At the r2SCAN level, AlAcLi2O4 (I-42m) shows a me* (∥ ab) of 0.47 m0 and a me*[001] of 0.45 m0.